Compound, Symmetry, Theory, Remark, Relative energy vs. the I-4 polymorph [meV atom⁻¹]
aluminium thiophosphate, I222, MS-PBEl, doubtful: it includes the strain energy of another functional's geometry, -34.55